Crystal & Space group & Case & Theory & Binding energy of the lowest direct exciton [eV] & Energy of the lowest bright exciton [eV] & Refractive index at 589 nm with excitons \\
\hline
monoclinic CaSnAs2O8 & C2/m & lattice fixed to that of CaSnP2O8 & HSE06+BSE & 0.715 & 4.103 & 1.818 \\